| formula | space group | case | theory | remark | result |
|---|---|---|---|---|---|
| wurtzite-structure GaN containing 16.7 at.% zinc and 16.7 at.% hafnium relative to total cations | - | (0001) thin film, in-plane biaxial strain +2%, one Ga32Zn8Hf8N48 quasirandom supercell, homogeneous ferroelectric switching along the path through the planar h-BN-like configuration | r2SCAN+rVV10 | - | saddle-point volume per cation site 23.06 Å^3; ratio of lattice constants c/a at the transition state 1.450; calculated VBM–CBM gap (at the transition state) 1.61 eV |
| hydroxylated anatase TiO2(001) (4.7 terminal OH nm⁻²) | - | reaction OH* + NH3 → NH2* + H2O (surface group's replacement), surface cell area 1.28 nm² | transition-state theory on ωB97M-V//r2SCAN+rVV10 | not checked against measurements; a barrierless path may exist; the barrier may be largely the molecule's release from another site; the products lie above the transition state | log10(rate/s⁻¹) per free site from the gas at 1 Torr, 100 °C -3.2; log10(rate/s⁻¹) per free site from the gas at 1 Torr, 200 °C -2.0; log10(rate/s⁻¹) per free site from the gas at 1 Torr, 300 °C -1.3; log10(rate/s⁻¹) per free site from the gas at 1 Torr, 400 °C -0.7; log10 k (s⁻¹) for barrier crossing from the adsorbed state, 100 °C -2.3; log10 k (s⁻¹) for barrier crossing from the adsorbed state, 200 °C 0.9 |
| the gas-phase reaction Mo(N(CH3)2)4 + cyclo[NHSiH2NHSiH2] → Mo(NHSiH2NHSiH2N(CH3)2)(N(CH3)2)3 | - | second reactant: a molecular model of a silazane ring of two Si; surface modeled: silicon nitride | transition-state theory with Eckart tunneling on r2SCAN-D4//ωB97X-D3(BJ) | not checked against measurements; a structure keeps a stray imaginary mode; part of the path wasn't followed, so the barrier may be higher; one step's saddle wasn't found in DFT; overstated, as the saddle lies below the reactants | log₁₀[k∞(100 °C)/(cm³ molec⁻¹ s⁻¹)] -16.4; log₁₀[k∞(200 °C)/(cm³ molec⁻¹ s⁻¹)] -16.2; log₁₀[k∞(300 °C)/(cm³ molec⁻¹ s⁻¹)] -16.1; log₁₀[k∞(400 °C)/(cm³ molec⁻¹ s⁻¹)] -15.9 |
| WO3 | No. 14 | palladium at the tungsten position (PdW) | G0W0 from r2SCAN + r2SCAN relaxation energies | less sure for a partly filled d or f shell; the host's gap is unsure; not converged with the cell's size; not checked against measurements | charge-state transition level (+1/-1) referenced to the VBM 1.15 eV; charge-state transition level (-1/-2) referenced to the VBM 1.09 eV; charge-state transition level (-2/-3) referenced to the VBM 2.53 eV |
| lone Ru adatom at an A step (square microfacet) of Ru(0001), with Sb at every third step-edge site | - | - | transition-state theory on RPBE with PBEsol's prefactor | the same calculation in r2SCAN+rVV10 missed its lab check on barriers; the adatom is metastable, as it's lower once it enters or rearranges the surface; functionals disagree on its spin; the added element's arrangement is assumed; the prefactor is assumed, and may be tenfold off | frequency per pathway of exchange descent at the step edge at 25 °C 87000 s⁻¹; frequency per pathway of exchange descent at the step edge at 100 °C 2.9e+06 s⁻¹; frequency per pathway of exchange descent at the step edge at 250 °C 1.6e+08 s⁻¹; frequency per pathway of exchange descent at the step edge at 400 °C 1.4e+09 s⁻¹ |
| bare TiN(100) surface | - | C atom (in C3H7O; bonded to 3 H and C; one of 2 alike) of the adsorbed product of the step Ti(OiPr)4 → Ti(OiPr)3* + OiPr*, θ = 0.86 nm⁻² | r2SCAN ΔSCF on r2SCAN+rVV10 geometries | its lab check passed, but had no case like this; not fully relaxed in its magnetic state; the product may have lower forms; a charge-transfer final state, so the main line may lie higher | C 1s BE (vs. EF, one-point calibration to experiment) 286.23 eV |
| EtSH adsorbed on bare Si(111), with adatoms and rest atoms (2×2) | - | coverage 0.65 per nm², reacted: split into C2H5S (on Si) and H (on Si), 1 S-H bond opened | ωB97M-V//r2SCAN+rVV10 | the same calculation in r2SCAN+rVV10 missed its lab check; other products may be lower | reaction energy for chemisorption from the gas, with reaction at the surface (negative = exothermic) -2.69 eV |
| gaseous Mo(OAc)3 | - | name: tris(acetato)molybdenum | binary-encounter-Bethe (BEB) theory on G0W0 levels//ωB97X-D3(BJ) | not checked against measurements | maximum total ionisation cross section by electron impact 29.0 Å²; electron energy at the ionization cross section maximum 86 eV |